Calculated properties

At the r2SCAN meta-GGA level, tetragonal Zr2CaBaO6 (I-42m) (on the lattice of BaSrZr2O6) (remark: doubtful) shows a direction-averaged hole mass mh (harmonic mean) of 1.450 m_e.